Calculated properties

Co3Si (#194), (0001)-layered antiferromagnetic order
functional: DFT (PBE)
electronic DOS in a window of about ±0.2 eV centered on the Fermi energy: 1.075 states/eV per atom
maximum local spin moment: 0.000 μ_B

WReS2Se2 (P3m1)
functional: DFT (PBEsol)
electronic DOS in a window of about ±0.2 eV centered on the Fermi energy: 0.461 states/eV per atom

Mo6PtNi (P4/mmm), on the lattice of Fe6PtNi
functional: vdW-DF-cx
electronic DOS in a window of about ±0.2 eV centered on the Fermi energy: 1.063 states/eV per atom

YInN2 (#123)
functional: BLYP
remark: doubtful
electronic DOS in a window of about ±0.2 eV centered on the Fermi energy: 0.036 states/eV per atom